DFT results

- Si0.5Ge0.5(100)-(2×1), with one F on each dimer atom, etch step (*Ge)(*Si)(*SiF)GeF + H(g) → (*Ge)(*SiF)GeHF + *Si• (H• breaking the Ge-Si back bond, from the Ge side), at a site with one Ge that starts bonded to F at 1.75, Si at 2.40, Si at 2.47 and Ge at 2.44 Å, whose 2.40 Å bond breaks, 1.22 nm² cell: r2SCAN+rVV10 (remark: one random arrangement of the alloy) length of the new germanium–hydrogen bond in the reaction product 1.54 Å